- hydroxylated monoclinic HfO2(-111), with 2.3 terminal OH and 2.3 bridging OH per nm², reaction O-H* + HfCl4 → O-HfCl3* + HCl at a full inhibitor layer of (dimethylamino)trimethylsilane (bound by SiMe3(NMe2) + H* → SiC3H9* + C2H7N; 3.1 per nm²), 1.31 nm² cell, gas at 10 Pa: transition-state theory on ωB97M-V//r²SCAN+rVV10 (remark: not checked against measurements; a higher saddle may lie on the way; an unconfirmed saddle; with estimated vibrations) log10[k(250 °C)/s⁻¹] for the adsorbed precursor state reacting -15.6